When Sr2NF in R-3m is calculated with PBE, the formation energy is -1.86 eV/atom. We ran PBE on Co6Cd4B in P63/mmc and found that its formation energy is 0.17 eV/atom.